DFT results

Within PET-OMat-S (machine-learned potential), Ba2PtAu [Amm2] (on the lattice of Ca2PtAu) (remark: without LO-TO splitting) is found to have an ω_max(Γ) of 168 cm^-1.
Within r²SCAN, Li3OI [Pm-3m] is found to have a CBM effective mass of 0.34 m0.